When Ca₂CoSi (space group R3m, rhombohedral) is calculated with r2SCAN+rVV10, the d ln μ/d ln V of the magnetic moment μ is 7.15 and the bulk modulus of elasticity is 31.2 GPa. We ran r²SCAN on La₂MnRh₃Ge₄ (space group P4̄m2, tetragonal) and found that its d ln μ/d ln V of the magnetic moment μ is 0.56 and its bulk modulus of elasticity is 115 GPa.